Computed values

- monoclinic Hg2C2P3N (P2_1): r²SCAN+rVV10 average distance from N to the nearest atom 1.168 Å, average distance from P to the nearest atom 1.683 Å
- monoclinic Pt2P3N (P2_1): r2SCAN meta-GGA average distance from N to the nearest atom 1.690 Å